DFT results

Q: What does r2SCAN with semicore states give for an O atom (bonded to 2 In, 1 Ga and 1 Zn at 1.88 to 2.17 Å) in InGaZnO4 in the amorphous phase (pristine, quenched model 1) (remark: such values missed their lab check; a learned potential made the glass; the sign means little, as η is near 1)?
A: The ¹⁷O quadrupole coupling constant (C_Q) is -1.85 MHz.